Calculated properties

Calculations on Bi4(BO3)4(O2) (P-1) with r²SCAN yield a first-neighbor distance r(O–O) of 1.21 Å, a minimum boron–oxygen bond distance d_min of 1.36 Å and a minimum bismuth–oxygen bond distance d_min of 2.13 Å. With r2SCAN+rVV10, we obtain for anti-Th3P4-type La4Bi3 a minimum lanthanum–bismuth bond distance d_min of 3.28 Å. Calculations on TlCu(SO4)2 (P-3) with r2SCAN+U yield a minimum sulfur–oxygen bond distance d_min of 1.46 Å, a minimum copper–oxygen bond distance d_min of 1.98 Å and a minimum thallium–oxygen bond distance d_min of 2.94 Å. With r²SCAN, we obtain for Mn2Si (P6_3/mmc) a minimum manganese–silicon bond distance d_min of 2.38 Å and a first-neighbor distance r(Mn–Mn) of 2.57 Å.